ErCoIn5 intermetallic (#123), (001) slab, no spin / DFT-r2SCAN / surface energy σ 0.92 J m-2